Computed values

* elementary step SiH<sub>3</sub>Cl* → SiH<sub>3</sub>* + Cl* on TaSi<sub>2</sub>(10-12) (Si termination) with CH<sub>3</sub>O pre-adsorbed at 7.9 per nm², 1.53 nm² cell: RPBE//rev-vdW-DF2 (remark: the layer has a lower arrangement that the search missed; the surface itself rearranges; the search may have missed a lower arrangement of the layer; may include a further rebuilding of the surface; any barrier to entering the layer is left out; no saddle, and the path may rise further) energy of the proposed path's top relative to the gas-phase reactant 1.32 eV